{"compound": "reaction of HF with GeF(OH)2(GeH3) in water to give GeH4 and GeF2(OH)2", "system": "undissociated molecules at 1 mol/L in pure water, no explicit solvent", "method": "ωB97M-V/SMD//B3LYP-D4", "remark": "checked against only a few measurements; the continuum hydrates HF too weakly", "ΔG at 25 °C [kJ mol⁻¹]": -14.1, "ΔE_elec of reaction [kJ mol⁻¹]": -3.9}